Computed values

Task: estimate the r2SCAN ΔSCF result for a vacancy of O next to a vacancy of Sc in cubic Sc2O3 (Ia-3) (charge -3, on the Sc site with 6 O at 2.12 Å, atom: Sc with 5 O at 2.07 to 2.23 Å, 2.0 Å from the defect) (remark: such values missed their lab check, which had only other elements).
Answer: scandium 2p core-electron binding energy minus its value at the same site in the defect-free lattice -1.93 eV, Sc 2p core-level shift with respect to the site-averaged pristine bulk value -1.95 eV, initial-state Sc 2p binding-energy shift with respect to the corresponding site in the pristine crystal -0.83 eV and screening contribution to the Sc 2p binding-energy shift with respect to the corresponding site in the pristine crystal -1.10 eV